Computed values

HSE06 run on Si2ON2 [Cmc21], C on Si's site (remark: this charge state isn't settled) finished: distance from the C atom to its nearest neighbour, N (charge +1) = 1.38 Å, displacement of the C atom from the lattice site (charge +1) = 0.69 Å, distance from the C atom to its nearest neighbour, O (charge 0) = 1.44 Å, displacement of the C atom from the lattice site (charge 0) = 0.09 Å, distance from the C atom to its nearest neighbour, O (charge -2) = 1.42 Å, displacement of the C atom from the lattice site (charge -2) = 1.02 Å
DD-RSH-CAM run on Al7BN8 [Cm], substitutional C on the Al site, alloy with ordered site occupancy, 4b crystallographic site with 4 adjacent nitrogen atoms, 1.90 Å away on average finished: distance from the C atom to its nearest neighbour, N (charge +1) = 1.33 Å, displacement of the C atom from the lattice site (charge +1) = 0.39 Å, distance from the C atom to its nearest neighbour, N (charge -1) = 1.51 Å, displacement of the C atom from the lattice site (charge -1) = 0.92 Å
DD-RSH-CAM run on wurtzite aluminium nitride [P6_3mc], C interstitial finished: distance from the C atom to its nearest neighbour, N (charge +4) = 1.34 Å, distance from the C atom to its nearest neighbour, N (charge +2) = 1.16 Å, distance from the C atom to its nearest neighbour, N (charge +1) = 1.23 Å, distance from the C atom to its nearest neighbour, N (charge 0) = 1.31 Å, distance from the C atom to its nearest neighbour, N (charge -1) = 1.41 Å, distance from the C atom to its nearest neighbour, N (charge -2) = 1.53 Å
DD-RSH-CAM run on ordered In0.125Al0.875N [Cm], substitutional C on the Al site, alloy with ordered site occupancy, 4b crystallographic site with 4 adjacent nitrogen atoms, 1.89 Å away on average finished: distance from the C atom to its nearest neighbour, N (charge +1) = 1.39 Å, displacement of the C atom from the lattice site (charge +1) = 0.60 Å, distance from the C atom to its nearest neighbour, N (charge 0) = 1.45 Å, displacement of the C atom from the lattice site (charge 0) = 0.66 Å, distance from the C atom to its nearest neighbour, N (charge -1) = 1.37 Å, displacement of the C atom from the lattice site (charge -1) = 1.18 Å